At the DFT (PBEsol) level, the (0 1 0) FeCoNi surface [#44] (film thickness 5.3 Å) shows a mean distance to the nearest neighbour of 2.433 Å, a distance between the film's outermost nuclei of 3.477 Å and a shortest distance between two atoms of 2.425 Å.
According to r²SCAN+D3(BJ), a freestanding sheet of InS [#194] (1-layer) has a mean distance to the nearest neighbour of 2.522 Å, a height between the outermost atoms of 5.147 Å and a lattice constant a of 3.862 Å.